Calculated properties

Au_6 on fully CH3-terminated Si(111) (one CH3 on each top Si atom), lowest form found, unreacted with the surface by r2SCAN+rVV10 (remark: this method missed its lab check; may include a change of the surface itself) -> Eb = [n E_adatom/slab − E_cluster/slab − (n − 1) E_slab]/n 1.89 eV
vacuum-separated HfO2 (110) slab containing 12 cation planes and constructed from the tetragonal structure (space group P42/nmc), indexed on a 3.6 × 3.6 × 5.2 Å cell, bare by r2SCAN+rVV10 (remark: not checked against measurements) -> bulk energy difference ΔE, parent phase minus monoclinic (P21/c) phase 127.8 meV per cation
gaseous Ti(NH3), name: amminetitanium by ωB97X-D3(BJ) -> zero-point energy EZP 1.006 eV, lowest harmonic vibrational frequency 263 cm^-1, highest normal-mode frequency (harmonic) 3568 cm^-1
clean Cu(111), C atom (in C6H15InN; bonded to 3 H and In) of reacted (3-dimethylaminopropyl)dimethylindium (split into C6H15InN (on Cu) and CH3 (on Cu)), coverage 1.14 per nm² by PBEsol ΔSCF on r2SCAN+rVV10 geometries (remark: its lab check passed, but had no case like this; other products may be lower) -> C 1s core-level binding energy relative to EF (calibrated against one experimental peak) 283.46 eV
interstitial H inside the layer in free-standing monolayer 1T-PtSe2 by r2SCAN+rVV10 (remark: the same atoms are lower as another defect; such values missed their lab check) -> trap level Et − Ev (+/0) -0.15 eV, trap depth Ec − Et (+/0) 1.72 eV, (+1/0) transition level referenced to vacuum -6.10 eV
amorphous InGaZnO4, O atom (neighbours Ga at 1.85 Å (which has 4 O), Zn at 1.97 Å (4 O), Zn at 1.98 Å (4 O); 6.16 Å from the defect) at an O vacancy holding one H (charge 0; as H on metal; the missing O was bonded to 3 In and 1 Zn; nearest metals In at 2.1 Å, Zn at 2.3 Å, In at 2.5 Å, In at 2.8 Å and Ga at 3.0 Å) by LAK on r2SCAN geometries (remark: a learned potential made the glass; this form is never the stable one in HSE06) -> s-like net spin within the atom's PAW radius 0.008 electrons, α minus β p-electron population in the atom's PAW sphere 0.058 electrons
Mo(110), with half a layer of O in threefold hollows (2×1), etch step *Mo + *OH + HF(g) → *Mo-F + H2O(g) (HF turning OH into H2O; once the site has reacted with 1 HF), 1.12 nm² cell by rev-vdW-DF2//r2SCAN+rVV10 (remark: not checked against measurements; a better way to the gas may need less; a lower path may exist) -> overall barrier including desorption (largest rise from any state to a later one) 1.00 eV
the aqueous cleavage of the Si-Si bond of SiH2(OH)-SiH(SiH3)2 (a cluster model of silicon) by water, 3 further explicit waters, in pure water, an alternative to the lowest path found, associative path by LC-ωPBE-D3(BJ)/SMD//B3LYP-D4 (remark: this method missed its lab check) -> Gibbs free energy barrier at 25 °C (largest rise from the reactants or any preceding minimum) 98.0 kJ mol⁻¹
free-standing rutile (P42/mnm) TiO2(100) slab with 5 cation layers, bare by r2SCAN on r2SCAN+rVV10 geometries (remark: not checked against measurements) -> surface formation energy (mean of both faces) 0.95 J/m2, absolute value of the vacuum-level discontinuity across the film 0.00 eV
2H-molybdenum(IV) selenide [P6_3/mmc], Cu_i by r2SCAN+rVV10 -> Bader charge on Cu for defect charge state q = +1 0.43 e
rutile TiO2 with 1 Zn for Ti and 2 F for O in 8 formula units, lowest arrangement found, stress-free, space group C2/m, the ideal rutile cell's axes a ≤ b by PBEsol (remark: the same calculation in r2SCAN+rVV10 missed its lab check; undoped rutile TiO2 comes out much too soft) -> a-axis soft-mode frequency 53 cm^-1, soft phonon frequency for polarization along b 53 cm^-1, soft-mode frequency along the c axis 112 cm^-1, proportion of the ionic dielectric response along a arising from the soft phonon 0.67, relative contribution of the soft mode to the lattice dielectric constant along b 0.67, relative weight of the soft mode in the phonon part of the permittivity (E ∥ c) 0.11
hydrogenation of hfac* by HCOOH* to hfacH* and HCOO* on Ru(0001), Hhfac: hexafluoroacetylacetone (enol), hfac: hexafluoroacetylacetonate by harmonic transition-state theory on optB88-vdW//rev-vdW-DF2 (remark: the same calculation in rev-vdW-DF2 missed its lab check on barriers) -> log10 of the reverse reaction rate per site in s⁻¹ at unit coverages and 300 °C 7.9
amorphous oxide with a metal composition of In:Ga:Zn = 1:1:2, O atom (bonded to 2 Ga and 1 Zn; 2.93 Å from the defect) at interstitial H (charge -1; as H on metal; nearest metals Zn at 1.8 Å, In at 1.9 Å, Zn at 2.9 Å, Ga at 3.0 Å and Zn at 3.2 Å) by r2SCAN (remark: not checked against measurements; a learned potential made the glass; usually not the lowest form at this charge; without the cell's charged background, about 0.2 eV higher per unit of positive charge; with the core hole its sign may differ) -> initial-state oxygen 1s core-electron binding energy minus its mean value in the film without defects -0.04 eV, change in the atom's initial-state O 1s binding energy on introducing the defect -0.08 eV
gas-phase reaction Ni(dmamp)2 + NH3 → Ni(NH2)(dmamp) + Hdmamp, dmamp: 1-dimethylamino-2-methyl-2-propoxo by PBE0-D3(BJ) (remark: a ground state's spin is unsure) -> imaginary frequency of the transition state (absolute value) 957 cm^-1, internuclear distance of the partially broken N-H bond in the activated complex 1.242 Å, internuclear distance of the partially broken Ni-O bond in the activated complex 2.409 Å, forming O-H bond length in the transition state 1.247 Å, forming Ni-N bond length in the transition state 2.016 Å
amorphous In-Ga-O with In:Ga = 1:1, O atom (bonded to 3 Ga; 3.73 Å from the defect) at interstitial H (charge -1; as a hydroxyl; nearest metals Ga at 2.4 Å, Ga at 2.5 Å, In at 2.7 Å, In at 2.7 Å and Ga at 2.7 Å) by r2SCAN (remark: such values missed their lab check; a learned potential made the glass; metals trap two of the electrons, and in HSE06 such forms are almost never as stable as charge +1; includes a lasting rearrangement of the glass) -> ¹⁷O quadrupole coupling C_Q (eQV_zz/h) 5.47 MHz, asymmetry parameter η of the electric field gradient tensor 0.32
krypton–iodine neutral-atom pair in isolation, lowest electronic state found by scalar-relativistic r2SCAN -> energy spacing of the two most stable electronic configurations identified at an interatomic distance of 1.2 Å 0.06 eV, energy spacing of the two most stable electronic configurations identified at an interatomic distance of 1.3 Å 0.46 eV, energy spacing of the two most stable electronic configurations identified at an interatomic distance of 1.4 Å 0.91 eV, energy spacing of the two most stable electronic configurations identified at an interatomic distance of 2.8 Å 0.93 eV, energy spacing of the two most stable electronic configurations identified at an interatomic distance of 3 Å 0.58 eV, energy spacing of the two most stable electronic configurations identified at an interatomic distance of 3.25 Å 0.31 eV